DFT results

Sr$_{2}$Mg$_{2}$HfScPt$_{4}$ (C222) by optPBE-vdW -> ΔE$_{f}$ -0.95 eV/atom
Hf$_{2}$PtS$_{4}$Se$_{2}$ (P3m1) by rev-vdW-DF2 -> ΔE$_{f}$ -1.28 eV/atom
TiZrTaSe$_{6}$ (P3m1) by LDA (remark: doubtful: it includes the strain energy of another functional's geometry) -> ΔE$_{f}$ -1.06 eV/atom
Mo$_{3}$Cu (Pm$\bar{3}$n) by r2SCAN -> ΔE$_{f}$ 0.15 eV/atom
Ta$_{2}$W$_{2}$Co (I4/mmm) by r2SCAN (remark: not the ground state) -> ΔE$_{f}$ -0.10 eV/atom
Sc$_{2}$GeSe$_{4}$ (R$\bar{3}$m) by optB86b-vdW (remark: doubtful: it includes the strain energy of another functional's geometry) -> ΔE$_{f}$ -0.64 eV/atom
PbSiO$_{3}$ (lead(II) metasilicate) (Pm$\bar{3}$m) by LDA -> ΔE$_{f}$ -2.19 eV/atom [experimental value: PbSiO3 (phase not stated): formation enthalpy -1145.7 kJ/mol (298 K)]
AlB$_{2}$P$_{2}$Sb (P3m1) by PBEsol -> ΔE$_{f}$ 0.01 eV/atom
SrCaWMoO8 (I-4) by r2SCAN -> ΔE$_{f}$ -2.82 eV/atom
Au$_{2}$B (P6$_{3}$/mmc) by LDA -> ΔE$_{f}$ 0.47 eV/atom
ZrCu$_{2}$Si$_{2}$ (I4/mmm) by OFR2 (remark: doubtful: it includes the strain energy of another functional's geometry) -> ΔE$_{f}$ -0.48 eV/atom
TiNb$_{2}$N$_{3}$ (Cm) by RPA@r2SCAN -> ΔE$_{f}$ -1.27 eV/atom
AgAlSiS$_{4}$ (I$\bar{4}$) by PBEsol -> ΔE$_{f}$ -0.72 eV/atom
Rb$_{2}$YGaBr$_{6}$ (R$\bar{3}$) by PBEsol -> ΔE$_{f}$ -1.71 eV/atom
Sn$_{7}$Ge$_{4}$Si (P3m1) by PET-OMat-S (machine-learned potential) -> ΔE$_{f}$ 0.09 eV/atom
SrPdAl$_{3}$ (I4mm) by HSE06 -> ΔE$_{f}$ -0.59 eV/atom
La$_{3}$CdAl$_{3}$Ge$_{2}$ (P$\bar{6}$2m) by HSE06 -> ΔE$_{f}$ -0.63 eV/atom
RhZn2Al (I-4m2) by TM -> ΔE$_{f}$ -0.47 eV/atom
ZnNi2Cu3 (P6/mmm) by AM05 -> ΔE$_{f}$ 0.13 eV/atom
ordered In$_{0.5}$Al$_{0.5}$P$_{0.25}$As$_{0.75}$ (Cm) by PBEsol -> ΔE$_{f}$ -0.30 eV/atom
SrPd$_{2}$In (P6$_{3}$/mmc) by LDA -> ΔE$_{f}$ -0.67 eV/atom
CsRbSF$_{6}$ (P3m1) by PBEsol -> ΔE$_{f}$ -2.17 eV/atom
ordered MoS$_{0.5}$SeTe$_{0.5}$ (R3m) by MACE-MPA-0+D3(BJ) (machine-learned potential) -> ΔE$_{f}$ -0.63 eV/atom
ZrAuZn$_{2}$ (Fm$\bar{3}$m) by MACE-MPA-0 (machine-learned potential) -> ΔE$_{f}$ -0.32 eV/atom
K2MgCdP2 (P-4m2) by PET-OMAD-S (machine-learned potential) -> ΔE$_{f}$ -0.52 eV/atom
PtAuBi$_{3}$ (P2$_{1}$/m) by PET-OMat-S (machine-learned potential) -> ΔE$_{f}$ -0.12 eV/atom
AuNi$_{2}$Si (I4/mcm) by optB86b-vdW -> ΔE$_{f}$ -0.23 eV/atom
IrCo$_{4}$ (R$\bar{3}$m) by PET-OMat-S (machine-learned potential) -> ΔE$_{f}$ 0.07 eV/atom
Ti$_{3}$SSe$_{3}$Te$_{2}$ (P3m1) by r2SCAN (remark: doubtful: it includes the strain energy of another functional's geometry) -> ΔE$_{f}$ -1.17 eV/atom
CrIrSe (Cmcm) by r2SCAN+rVV10 -> ΔE$_{f}$ -0.26 eV/atom
In$_{3}$Al$_{2}$SbS$_{6}$ (C2/m) by r2SCAN -> ΔE$_{f}$ -0.67 eV/atom
Hf$_{2}$WAg (P4/mmm) by HSE06 -> ΔE$_{f}$ 0.04 eV/atom